A (110)-oriented film of IrMnTi₄ (about 8 Å thick) was studied in DFT-PBEsol, where its a-axis lattice constant equals 4.273 angstrom, its b lattice parameter equals 9.479 angstrom, its average distance from each atom to its closest neighbor equals 2.491 angstrom and its thickness d from the bottommost to the topmost atom equals 6.540 angstrom.
Within DFT-r2SCAN, Sc substituting for Hf (next to 6 Au and 4 Rh) in Hf2RhAu3 (space group P4mm) (1 in 8) is found to have an a-axis lattice constant of 3.499 angstrom, a c lattice constant of 8.707 angstrom, a ⟨d_NN⟩ (dopant site, 10-fold coordination) of 2.883 angstrom and a relative change in volume per atom of -0.009 %.